When TDMAS adsorption on bare Al(111) (undissociated, 0.91 molecules/nm²) is calculated with r²SCAN+rVV10 (remark: some Bader basins are ill defined), the net Bader charge of the adsorbate is -0.10 e.
We ran rev-vdW-DF2 on HCOO on Rh(111) + 2.5 Me-amd/nm² precoverage (1.57 nm² cell, Me-amd: N,N'-dimethylacetamidinate) and found that its net Bader charge of the adsorbate is -0.61 e, its adsorbate-induced work function change is 0.01 eV and its harmonic ν_max of the adsorbate is 2840 cm⁻¹.
We ran rev-vdW-DF2 on CH₃ on Cl-precovered Mo(321) (7.2 Cl/nm²) (periodic surface cell of 1.11 square nanometres) and found that its net Bader charge of the adsorbate is -0.39 e, its adsorbate-induced work function change is -0.08 eV and its harmonic ν_max of the adsorbate is 3006 cm⁻¹.
We ran rev-vdW-DF2 on atomic H adsorbed on Si-terminated MnP-type RhSi(011) (axes b < a < c) precovered with 17.7 F per nm² (periodic surface cell of 1.58 square nanometres) (remark: the surface itself rearranges; the layer rearranges into a lower form than its reference; an adsorbed state may be short-lived; the layer has a lower arrangement that the search missed; may include a further rebuilding of the surface) and found that its net Bader charge of the adsorbate is 0.01 e, its adsorbate-induced work function change is -0.01 eV and its harmonic ν_max of the adsorbate is 2012 cm⁻¹.
We ran rev-vdW-DF2 on SiHCl₃ at Si-terminated MoSi₂(112) (tetragonal polymorph) precovered by 1.8 C₆H₆ per nm² (periodic surface cell of 1.65 square nanometres) and found that its net Bader charge of the adsorbate is -0.07 e, its adsorbate-induced work function change is 0.13 eV and its harmonic ν_max of the adsorbate is 2226 cm⁻¹.
When HCHO* on CO-precovered Ir(111), 7.8 CO nm⁻² (periodic surface cell of 1.03 square nanometres) is calculated with rev-vdW-DF2 (remark: the layer rearranges into a higher form than its reference, and a lower one may exist), the net Bader charge of the adsorbate is -0.42 e, the adsorbate-induced work function change is -0.06 eV and the harmonic ν_max of the adsorbate is 2938 cm⁻¹.
When W(CO)6 adsorbed on hydroxylated wurtzite ZnO(0001), with 5.6 bridging OH per nm² (coverage 0.92 per nm², intact) is calculated with r²SCAN+rVV10 (remark: the slab has an unscreened polarization field; a bond of the surface opens), the net Bader charge of the adsorbate is -0.29 e and the vacuum level shift upon adsorption is 2.27 eV.
When HCO adsorbed on the Al-terminated Ni₂Al₃(101̄1) surface is calculated with rev-vdW-DF2, the net Bader charge of the adsorbate is -2.36 e, the work function change upon adsorption at one adsorbate per 1.21 nm² is 0.00 eV and the harmonic ν_max of the adsorbate is 2982 cm⁻¹.
When Ta(CH3OH)(CH3O)4(NH2) adsorbed on N-terminated ε-TaN(10-11) is calculated with rev-vdW-DF2 (remark: some starts fell apart, so it may be short-lived), the net Bader charge of the adsorbate is -0.47 e, the work function change upon adsorption at one adsorbate per 1.96 nm² is -0.63 eV and the harmonic ν_max of the adsorbate is 3553 cm⁻¹.
When HCHO adsorbed on Ru(0001) precovered with 1.3 PhEt per nm² (1.59 nm² cell, PhEt: ethylbenzene) is calculated with rev-vdW-DF2, the net Bader charge of the adsorbate is -0.64 e, the adsorbate-induced work function change is 0.02 eV and the harmonic ν_max of the adsorbate is 2442 cm⁻¹.
We ran rev-vdW-DF2 on Co(CO) adsorbed on the CO-precovered (6.6 nm⁻²), Al/Co-terminated CoAl(110) surface (periodic surface cell of 0.91 square nanometres) and found that its net Bader charge of the adsorbate is -0.28 e, its adsorbate-induced work function change is 0.07 eV and its harmonic ν_max of the adsorbate is 1988 cm⁻¹.
When the SiH₃SiHSiH₂ adsorbate on the Co/Si-terminated CoSi₂(110) facet is calculated with rev-vdW-DF2 (remark: some starts fell apart, so it may be short-lived), the net Bader charge of the adsorbate is 0.02 e, the work function change upon adsorption at one adsorbate per 1.21 nm² is -0.18 eV and the harmonic ν_max of the adsorbate is 2158 cm⁻¹.
We ran rev-vdW-DF2 on atomic Cl adsorbed on Ru/Si-terminated CsCl-type RuSi(110) precovered with 2.1 tmm per nm² (0.97 nm² cell, tmm: trimethylenemethane) and found that its net Bader charge of the adsorbate is -0.56 e, its adsorbate-induced work function change is 0.41 eV and its harmonic ν_max of the adsorbate is 244 cm⁻¹.
We ran r²SCAN+rVV10 on CH₄ on fluorinated α-Al₂O₃(0001) with 5.1 nm⁻² terminal F and 5.1 nm⁻² bridging F (undissociated, 0.73 molecules/nm²) and found that its net Bader charge of the adsorbate is 0.01 e and its vacuum level shift upon adsorption is -0.15 eV.
We ran rev-vdW-DF2 on CH3 adsorbed on Si-terminated tetragonal WSi2(112) precovered with 6.4 Br per nm² (1.24 nm² cell) (remark: the surface itself rearranges; the layer rearranges into a higher form than its reference, and a lower one may exist; the layer has a lower arrangement that the search missed) and found that its net Bader charge of the adsorbate is -0.61 e, its adsorbate-induced work function change is -0.30 eV and its harmonic ν_max of the adsorbate is 3040 cm⁻¹.
We ran r²SCAN+rVV10 on SiH2(NEt2)2 adsorbed on a free monolayer of h-BN (undissociated, 0.74 molecules/nm²) and found that its net Bader charge of the adsorbate is -0.01 e and its vacuum level shift upon adsorption is 0.26 eV.
We ran rev-vdW-DF2 on SiH₃SiH₂SiH₂ adsorbed on the CH₃O-precovered Si-terminated TaSi₂(101̄2) surface (7.9 CH₃O/nm²) (periodic surface cell of 1.53 square nanometres) (remark: the surface itself rearranges; the layer rearranges into a lower form than its reference; the layer has a lower arrangement that the search missed; the search may have missed a lower arrangement of the layer; may include a further rebuilding of the surface) and found that its net Bader charge of the adsorbate is -0.25 e, its adsorbate-induced work function change is 0.53 eV and its harmonic ν_max of the adsorbate is 2141 cm⁻¹.
We ran r²SCAN+rVV10 on SiH(NMe2)3 adsorbed on hydroxylated rutile SnO2(110), with 4.7 terminal OH and 4.7 bridging OH per nm² (undissociated, 0.78 molecules/nm²) (remark: at best metastable, as a reacted form is lower in r2SCAN+rVV10) and found that its net Bader charge of the adsorbate is 0.08 e and its vacuum level shift upon adsorption is -0.43 eV.
We ran rev-vdW-DF2 on Hf(MeCp)2(NH2) adsorbed on Hf/N-terminated HfN(100) and found that its net Bader charge of the adsorbate is -0.35 e, its work function change upon adsorption at one adsorbate per 1.54 nm² is -0.45 eV and its harmonic ν_max of the adsorbate is 3470 cm⁻¹.
We ran r²SCAN+rVV10 on HNMe2 adsorbed on hydroxylated monoclinic ZrO2(001), with 7.5 bridging OH per nm² (undissociated, 0.93 molecules/nm²) and found that its net Bader charge of the adsorbate is 0.07 e and its vacuum level shift upon adsorption is -0.65 eV.
When AsH₃ on an otherwise clean Cu(100) surface (undissociated, 0.99 molecules/nm²) is calculated with r²SCAN+rVV10, the net Bader charge of the adsorbate is 0.11 e and the work function shift upon adsorption is -0.62 eV.
When Si₂H₆ adsorbed on the Ni/Si-terminated (111) surface of NiSi precovered with 0.6 iPr-dad per nm² (1.54 nm² cell, iPr-dad: 1,4-diisopropyl-1,4-diazabutadiene) is calculated with rev-vdW-DF2 (remark: an adsorbed state may be short-lived), the net Bader charge of the adsorbate is -0.08 e, the adsorbate-induced work function change is 0.03 eV and the harmonic ν_max of the adsorbate is 2129 cm⁻¹.
We ran rev-vdW-DF2 on cyclo[C(CH)CHCHCHCH]/HfSi(210) (Si termination, b < c < a) and found that its net Bader charge of the adsorbate is -1.54 e, its work function change upon adsorption at one adsorbate per 1.07 nm² is -0.34 eV and its harmonic ν_max of the adsorbate is 3146 cm⁻¹.
When CHF3 adsorbed on fluorinated anatase TiO2(101), with 5.2 terminal F and 5.2 bridging F per nm² (coverage 0.86 per nm², intact) is calculated with r²SCAN+rVV10, the net Bader charge of the adsorbate is 0.00 e and the vacuum level shift upon adsorption is -0.14 eV.
We ran rev-vdW-DF2 on CH₃_ad on the IrAl(110) facet terminated by both Al and Ir and already bearing Cl adatoms at an areal density of 7.8 nm⁻² (periodic surface cell of 1.02 square nanometres) (remark: the layer rearranges into a higher form than its reference, and a lower one may exist) and found that its net Bader charge of the adsorbate is -0.13 e, its adsorbate-induced work function change is 0.40 eV and its harmonic ν_max of the adsorbate is 3076 cm⁻¹.
When SiH3N(CH3)2 adsorbed on Si-terminated NbSi2(10-12) precovered with 5.2 I per nm² (1.53 nm² cell) is calculated with rev-vdW-DF2 (remark: an adsorbed state may be short-lived), the net Bader charge of the adsorbate is -0.11 e, the adsorbate-induced work function change is -0.40 eV and the harmonic ν_max of the adsorbate is 3089 cm⁻¹.
We ran rev-vdW-DF2 on PF3 adsorbed on Al/Rh-terminated RhAl(110) precovered with 11.9 Al per nm² (1.01 nm² cell) and found that its net Bader charge of the adsorbate is -0.47 e, its adsorbate-induced work function change is 0.10 eV and its harmonic ν_max of the adsorbate is 823 cm⁻¹.
We ran rev-vdW-DF2 on Ni(tmeda)Cl2 adsorbed on Al/Ni-terminated NiAl(110) precovered with 3.0 CH3CH(CH2)CH3 per nm² (1.64 nm² cell, tmeda: tetramethylethylenediamine) and found that its net Bader charge of the adsorbate is -0.60 e, its adsorbate-induced work function change is -1.18 eV and its harmonic ν_max of the adsorbate is 3067 cm⁻¹.
We ran rev-vdW-DF2 on Al(C2H5)3Br adsorbed on Al-terminated D023-ZrAl3(110) and found that its net Bader charge of the adsorbate is -0.89 e, its work function change upon adsorption at one adsorbate per 1.47 nm² is 0.22 eV and its harmonic ν_max of the adsorbate is 2999 cm⁻¹.
When the CCHCH₂CHCCHC/Pt(111) adsorption system is calculated with rev-vdW-DF2, the net Bader charge of the adsorbate is -0.38 e, the work function change upon adsorption at one adsorbate per 1.29 nm² is -1.01 eV and the harmonic ν_max of the adsorbate is 3041 cm⁻¹.
We ran rev-vdW-DF2 on Al(CH3CH(CH2)CH3)3 adsorbed on Al-terminated RuAl(100) precovered with 11.2 F per nm² (1.61 nm² cell) (remark: the surface itself rearranges; an adsorbed state may be short-lived; only a state on top of the layer, and a chemisorbed one may have been missed; the search may have missed a lower arrangement of the layer) and found that its net Bader charge of the adsorbate is 1.00 e, its adsorbate-induced work function change is -0.80 eV and its harmonic ν_max of the adsorbate is 3048 cm⁻¹.
We ran r²SCAN+rVV10 on bare m-HfO₂(1̄11) with adsorbed CH₃F (undissociated, 0.76 molecules/nm²) and found that its net Bader charge of the adsorbate is 0.00 e and its vacuum level shift upon adsorption is -0.52 eV.